Simulation summary

| crystal | symmetry | system | theory | electrical resistivity due to phonon scattering at 300 K in the direction of highest conductivity (r²SCAN plus any spin-orbit coupling correction) [uOhm cm] | maximum-to-minimum directional resistivity ratio from r2SCAN with any spin-orbit coupling correction | r2SCAN Ziman electron-phonon resistivity at 77 K, SOC-corrected where applicable [uOhm cm] | r2SCAN phonon-limited temperature coefficient of resistivity α at 300 K with any correction for spin-orbit coupling [% per K] | r2SCAN Drude scattering time τ of electrons at 300 K, including any SOC correction [fs] | plasma frequency (r2SCAN, with any SOC correction) [eV] |
|---|---|---|---|---|---|---|---|---|---|
| AlCu2Li | Fm-3m, No. 225 | spin-orbit: if heavy | r2SCAN | 4.25 | 1.00 | 0.64 | 0.378 | 15.1 | 8.74 |